First-principles data

beta-trisilicon tetranitride (space group P63/m), Mg at an interstitial site, each chemical potential set to the energy per atom of the pure element
functional: rev-vdW-DF2 with HSE06 band edges
remark: a lower state may be missing; not checked against measurements
defect formation energy with EF halfway between the VBM and CBM: 2.10 eV
preferred defect charge q with the electron chemical potential at mid-gap: 2 e

gallium mononitride, Mo atom occupying a Ga lattice site, defect conc. 1E20/cm3, q = +1, 2 unpaired e⁻, excl. free-carrier scattering
functional: HSE06 (partly with r2SCAN force constants) + T-matrix and Boltzmann transport
remark: the same calculation in r2SCAN missed its lab check on dopants that give free carriers; the defect's scattering is probably a little low; leaves out scattering by the defect's spin or reorientation; from a small supercell, whose images affect the defect strongly
mean inverse phonon lifetime at 1 THz from defect-induced force-constant changes alone: 0.056 ns⁻¹
mean inverse phonon lifetime at 1.5 THz from defect-induced force-constant changes alone: 0.31 ns⁻¹
mean inverse phonon lifetime at 2 THz from defect-induced force-constant changes alone: 1.1 ns⁻¹
mean inverse phonon lifetime at 3 THz from defect-induced force-constant changes alone: 13 ns⁻¹
mean inverse phonon lifetime at 4 THz from defect-induced force-constant changes alone: 50 ns⁻¹
mean inverse phonon lifetime at 6 THz from defect-induced force-constant changes alone: 24 ns⁻¹

acetone adsorbed on Ir(111), with a quarter layer of O in fcc hollows (2×2), non-dissociative adsorption, θ = 0.98 nm⁻²
functional: vdW-DF2
shortest interfacial O-Ir bond, adsorbate O to substrate Ir: 2.27 angstrom

Al(tBu)3 adsorbed on bare Cu(111), non-dissociative adsorption, θ = 0.67 nm⁻²
functional: r2SCAN+rVV10
net Bader charge of the adsorbate: -0.09 e
adsorption-induced work function change: -0.39 eV